Simulation summary

r2SCAN+D4 gives monoclinic RhGeTe4 (space group C2/m) a density of 7.41 g/cm³, an energy above competing phases of 36 meV/atom and a states at Fermi level of 0.44 per eV per atom.